Simulation summary

Formula  Case  Functional  Remark  Activation barrier (from the adsorbed state) [eV]  Transition-state energy (relative to the separated reactants) [eV]  Reverse barrier (from the adsorbed products) [eV]  Overall barrier (largest rise from any state to a later one, desorption included) [eV]
α-cristobalite SiO2(101) with 4.9 single silanols per nm²  reaction O-SnCl3* + NH3 → O-SnCl2(NH2)* + HCl (co-reactant's ligand exchange; following O-H* + SnCl4 → O-SnCl3* + HCl; the grafted Sn is bonded to one O of the surface), 1.63 nm² cell  rev-vdW-DF2//r2SCAN+rVV10  r2SCAN+rVV10 missed its lab check on barriers; a lower path may exist  1.29  0.03  0.05  1.73